Calculations on CO(ads) on NiAl(110), mixed Al–Ni termination (0.94 nm² cell) with r2SCAN+rVV10//rev-vdW-DF2 (remark: not checked against measurements) yield a mean adsorption energy per adsorbate (negative if bound) (12.8 per nm²) of -1.08 eV.

With r2SCAN on PBEsol geometries, we obtain for boron atoms randomly occupying silicon lattice sites in nickel monosilicide (space group Pnma) (12.0 per 100 lattice sites, or 24% of the Si sites) (remark: a cell changed shape, which a film might not allow) a density of states at the Fermi level of 0.25 states/(eV atom).

Calculations on an ordered monolayer of the phosphonic acid C12H24F3O3P (R-PO(OH)2 → RPO3H* + ½ H2, R = 12,12,12-trifluorododecyl) on bare Cu(111) surface (4.55 molecules per nm², 1 per cell) with rev-vdW-DF2 (remark: this kind of calculation missed its lab check; such changes were mostly too negative) yield a change in work function on coating of -0.11 eV.

Calculations on tin-alloyed rutile TiO2 containing 7 Sn in place of Ti per 8 formula units (one quasi-random cell, stress-free, space group Immm, the ideal rutile cell's axes a ≤ b, single domain at 0 K and fixed strain) with PBEsol (remark: the same calculation in r2SCAN+rVV10 missed its lab check; undoped rutile TiO2 comes out much too soft) yield a permittivity between fields of ±1 MV/cm (along b) of 19.1, a polarization induced by 1 MV/cm (along b) of 1.60 μC/cm² and an energy density stored at 1 MV/cm (along b) of 0.81 J/cm³.